* H-covered (0001̄) surface of the 4H polytype of SiC, with bilayer steps, reaction AlCH3(g) + H* → AlH(CH3)* (insertion in a surface bond) at a surface Si atom at a step's edge, 2.62 nm² cell: r2SCAN+rVV10 Al-Si distance at the transition state (a bond that the reaction forms) 2.45 Å, Al-H distance at the transition state (a bond that the reaction forms) 1.68 Å, Si-H distance at the transition state (a bond that the reaction breaks) 1.98 Å, lower bound on the transition state's imaginary frequency 341 cm-1